Calculated properties

We ran rev-vdW-DF2 on an adlayer of Cp on Rh(100) (slab area 1.82 × 10⁻¹⁴ cm² per cell) (remark: not checked against measurements; a forced packing, past saturation) and found that its mean energy of formation per adsorbate from CH4(g) and H2(g) at 3.9 per nm² is 4.19 eV.